First-principles data

When Ba2Fe6O11 (P321) is calculated with r2SCAN+U, by a search for non-collinear orders, the total magnetic moment allowing for noncollinear order is 0.00 μB per formula unit.
When CsFeO2 (P21/c) is calculated with r2SCAN+U, by a search for non-collinear orders, the total magnetic moment allowing for noncollinear order is 0.00 μB per formula unit.
When CaMn3O4 (Pmn21) is calculated with r2SCAN, by a search for non-collinear orders, the total magnetic moment allowing for noncollinear order is 0.37 μB per formula unit.
We ran r2SCAN+U, by a search for non-collinear orders on hexagonal FeInO3 (P63/mmc) and found that its total magnetic moment allowing for noncollinear order is 0.00 μB per formula unit.
We ran r2SCAN+U, by a search for non-collinear orders on Li3MnAl2NbO7 (R3m) and found that its total magnetic moment allowing for noncollinear order is 0.00 μB per formula unit.
When SrGeIrO6 (P312) is calculated with r2SCAN, by a search for non-collinear orders, the total magnetic moment allowing for noncollinear order is 0.00 μB per formula unit.